[RPBE] TiCaAs2 (10-14) surface [R-3m], slab: large: energy of oxygen adsorption with the revised Perdew–Burke–Ernzerhof (RPBE) functional = -0.32 eV
[r2SCAN+rVV10] Ca2P6O17 [P2_1]: position of the hole polaron level relative to the valence band edge = 2.80 eV, EST (hole) = 1.253 eV
[HSE06 hybrid DFT] CuK2Sb [Cmcm]: calculated Eg (direct) = 1.97 eV, calculated Eg^SOC = 1.75 eV
[r2SCAN, against HSE06's band edges] TiPb3O5 [P2_1], interstitial H atom: donor ionization energy = 1.00 eV, trap depth of the deepest defect level, relative to the nearest band edge = 1.00 eV, defect acceptor level above the valence band edge = 2.56 eV, defect formation energy of the +1 hydrogen interstitial at the valence band edge with respect to gaseous H2 = -1.16 eV
[r2SCAN meta-GGA] TiGaAl2 [I4/mmm], (112) surface: WF = 4.2 eV
[the study of a defect (r2SCAN, against HSE06's band edges, with one trapped carrier's self-interaction removed)] Na4AlHfSi2O12P [Cc], Na vacancy: defect formation energy for a midgap Fermi level, minimized over the allowed atomic chemical potentials = -0.14 eV
[r2SCAN+rVV10] Ca2Eu2Mg2N [I41/amd]: mass density = 3.82 g/cc, energy relative to the most stable decomposition products = 39 meV/atom, cohesive energy (E_coh) = 2.98 eV per atom, electronic density of states at the Fermi level N(EF) = 1.12 per eV per atom
[r2SCAN, against HSE06's band edges] Hf2CN4 [P-3m1], Pt atom occupying a Hf lattice site: donor ionization energy = 2.72 eV, defect acceptor level above the valence band edge = 1.55 eV, trap depth of the deepest defect level, relative to the nearest band edge = 1.55 eV, defect emission peak energy = 0.47 eV, classical capture barrier = 0.04 eV
[r2SCAN meta-GGA] Ni5Si2 [Cccm], interstitial Cl atom: effective volume of one added chlorine atom = 19.0 Å^3, change in the cell's net magnetic moment due to a single chlorine interstitial = 0.00 Bohr magnetons
[r2SCAN meta-GGA] Ra2Ge [Fm-3m]: net magnetization = 0.0 μ_B/atom
[r2SCAN+rVV10] Ag2TeF6 [P42/mnm], (001) surface (remark: the crystal distorts in a learned potential): semi-local DFT electron affinity (EA) = 3.32 eV, ionisation energy I at the semilocal level = 6.15 eV
[r2SCAN meta-GGA] Cu2Ni3La (21-32) surface [P6/mmm], without spin polarization: specific surface energy = 1.7 J/m^2
[band alignment (HSE06, as a correction to r2SCAN+rVV10)] NiVF6 [R-3], (01-12) surface (remark: about 0.6 eV less on a face of like energy): minimum band offset relative to CdTe (HSE06) = -1.68 eV, HSE06 CBO vs. CdTe at the lowest-energy facet = -1.68 eV
[r2SCAN meta-GGA] Rh13Ru3 [Amm2], Cu in dilute solid solution: E_sol(Cu) = 0.04 eV, Cu solution enthalpy at saturation = 0.04 eV, misfit volume of Cu = -1.3 Å^3, heat of solution at saturation minus that from the element = 0.00 eV
[r2SCAN meta-GGA] ZrNi2Si2 [I4/mmm], (103) surface, slab: large: hydrogen adsorption energy calculated with the r²SCAN functional = -0.19 eV, nitrogen adsorption energy calculated with the r²SCAN functional = -1.12 eV, r2SCAN-calculated ΔΔE_ads(H − N) = 0.93 eV
[r2SCAN meta-GGA] CuTiZr [I4mm]: mass density = 6.52 g/cc, energy relative to the most stable decomposition products = 16 meV/atom, cohesive energy (E_coh) = 4.86 eV per atom, electronic density of states at the Fermi level N(EF) = 0.49 per eV per atom
[r2SCAN+U] NaFeF3 (sodium iron trifluoride) [Cmcm]: net magnetization = 0.0 μ_B/atom
[r2SCAN meta-GGA] ZnNa2GeS4 [I-4]: clamped-ion permittivity ε∞ computed with the r2SCAN functional = 4.33
[r2SCAN+rVV10] Ca7TeBr12 [R-3]: shear elastic modulus = 9 GPa, Young's modulus E = 23 GPa
[r2SCAN meta-GGA] In2Sc4O9 [P-3c1], interstitial Ag atom: change in the cell's net magnetic moment due to a single silver interstitial = 0.00 Bohr magnetons
[r2SCAN meta-GGA] ordered Cd0.5Zn0.5Te0.25Se0.75 (210) surface [C2]: specific surface energy = 0.3 J/m^2
[r2SCAN+rVV10] Ag5YBa2S6 [C2/m]: mass density = 5.69 g/cc, energy relative to the most stable decomposition products = -12 meV/atom, cohesive energy (E_coh) = 4.33 eV per atom
[r2SCAN meta-GGA] SnSr2Se3F2 (011) surface [Pnma]: specific surface energy = 0.3 J/m^2
[the study of a molecule's splitting in DFT (r2SCAN, on a path from the gas that only a learned potential relaxed)] Ga2Ce (10-11) surface [P6/mmm] (remark: on (10−11)): activation barrier Ea for dissociative adsorption of H2(g) calculated with the r2SCAN functional = 0 eV
[a hydrogen-like model (on r2SCAN+rVV10's band mass)] Mg2Sn2AsP3 [C2], In on Sn's site (remark: a hydrogen-like estimate): defect acceptor level above the valence band edge = 0.06 eV, trap depth of the deepest defect level, relative to the nearest band edge = 0.06 eV
[r2SCAN+rVV10] Mo3TiAs4 [Pm]: bulk modulus = 164 GPa
[r2SCAN+U+rVV10] ilmenite-type manganese metastannate: net magnetization = 0.0 μ_B/atom
[r2SCAN+rVV10] Cu2BaGeS4 (0001) surface [P3_121]: specific surface energy = 0.7 J/m^2
[r2SCAN meta-GGA] PtGeBi [P2/m]: shear elastic modulus = 27 GPa, Young's modulus E = 75 GPa
[the study of a defect (r2SCAN+rVV10, against HSE06's band edges)] In2CuAgTe2Se2 [C2], interstitial S atom: defect formation energy for a midgap Fermi level, minimized over the allowed atomic chemical potentials = 1.51 eV, energy to form the interstitial from its elemental reservoir at a mid-gap Fermi level = 0.97 eV
[the study of doping limits (r2SCAN+rVV10, against HSE06's band edges)] Ba4Sb4Te11 [Pnnm]: n-type dopability limit below the conduction-band minimum (CBM) = 0.014 eV
[HSEsol] ordered Mg0.5Cd0.4375Zn0.0625Te0.25Se0.75 [P1]: net magnetization = 0.0 μ_B/atom